* FeCu2Al2 (I4/mmm), (001) surface plane: r²SCAN surface energy 1.77 J/m2
* TbSbTe (P4/nmm), (001) surface: r²SCAN+rVV10 surface energy 0.52 J/m2
* Sr6Sn2O (P21/c), (10-1) surface: r²SCAN surface energy 0.51 J/m2
* CsTcO4 (Pbcn), (111) surface plane: r²SCAN+rVV10 surface energy 0.14 J/m2
* LaNi2Zn3 (P6/mmm), (11-20) surface plane, non-spin-polarized: r²SCAN surface energy 1.28 J/m2
* Zn2NF (I-42d), (114) surface plane: r²SCAN+rVV10 surface energy 1.06 J/m2
* Cu2CdGe3S8 (P1), (1-10) surface plane: r²SCAN (remark: may be polar) surface energy 0.36 J/m2
* LiMgAs (F-43m), (211) surface: r²SCAN surface energy 0.93 J/m2
* TaPd12Al3 (P4/mmm), (114) surface plane: r²SCAN surface energy 1.62 J/m2
* Y2NiGa (Amm2), (001) surface plane, non-spin-polarized: GGA-PBEsol surface energy 0.92 J/m2
* NaAg2Te2 (P-3m1), (01-11) surface plane: r²SCAN surface energy 0.22 J/m2
* Cu6Sn5 (C2/c), (001) surface: RPBE surface energy 0.59 J/m2
* Ti2Ta2AlC3 (R-3m), (0001) surface plane: r²SCAN surface energy 2.59 J/m2
* Ni2ZnGa (Fm-3m), (111) surface plane, non-spin-polarized: r²SCAN surface energy 1.78 J/m2
* TaRhTe2 (Pmna), (010) surface plane: r²SCAN+rVV10 surface energy 0.21 J/m2
* Lu2Sc4WN8 (Imm2), (010) surface plane: r²SCAN surface energy 1.09 J/m2
* BaCoGa6 (P4/mmm), (101) surface plane: r²SCAN surface energy 0.92 J/m2
* LaY7N8 (Fm-3m), (100) surface plane: r²SCAN surface energy 1.00 J/m2
* Sc6Ni5 (Immm), (123) surface plane, non-spin-polarized: r²SCAN surface energy 1.43 J/m2
* LiTaGa2 (P4/mmm), (111) surface plane: GGA-PBEsol surface energy 1.54 J/m2
* Pd4Sb (C2/m), (221) surface: r²SCAN surface energy 1.14 J/m2
* Mg5Sn3Si2P10 (I-4), (120) surface: r²SCAN+rVV10 surface energy 1.07 J/m2
* TlMo(PO4)3 (R-3), (01-12) surface plane: r²SCAN (remark: perhaps lowered by a distortion) surface energy 0.71 J/m2
* CuMoO4-III, (11-1) surface plane: r²SCAN surface energy 0.40 J/m2
* La2BiO2 (P21/c), (11-2) surface plane: r²SCAN surface energy 0.76 J/m2
* AgWO3 (Pm-3m), (210) surface: r²SCAN surface energy 1.01 J/m2
* Cu(HSO4)2 (P21/c), (010) surface plane: r²SCAN+U+rVV10 surface energy 0.42 J/m2
* AgCdBeBS4 (I-4), (102) surface plane: r²SCAN+rVV10 surface energy 0.61 J/m2
* ZrRuB (Pmma), (311) surface plane: GGA-PBEsol surface energy 2.73 J/m2
* DyScS3 (Pnma), (001) surface plane: r²SCAN+rVV10 surface energy 1.04 J/m2
* La2Pd6B (R-3m), (20-25) surface plane: r²SCAN surface energy 1.26 J/m2
* TiNi5Te2 (I4/mmm), (001) surface plane, non-spin-polarized: r²SCAN surface energy 0.08 J/m2